revPBE predicts that NiAs-type PtSn has a density of states within about 0.2 eV of the Fermi level of 0.362 states/eV per atom and a mean Fermi velocity of 10.01 10⁵ m/s.